Within LAK on r2SCAN geometries, a Ga atom (bonded to 4 O at 1.80 to 1.90 Å) in non-crystalline Ga-Zn oxide of metal composition Ga:Zn = 5:1 (defect-free, quenched sample 8) (remark: such values missed their lab check; a learned potential made the glass) is found to have a nuclear quadrupole coupling constant C_Q of ⁷¹Ga of -12.3 MHz.